Simulation summary

| Compound | Symmetry | Theory | Result |
|---|---|---|---|
| Y2CoGe6 | Cmmm, No. 65 | DFT (r2SCAN) | ρ_calc 6.47 g/cm³; cohesive energy of the solid 4.49 eV per atom; DOS at the Fermi level 0.337 per eV per atom |
| Zr3Ge (110) surface | P4_2/n, No. 86 | r2SCAN+rVV10 | E_surf 1.93 J/m2 |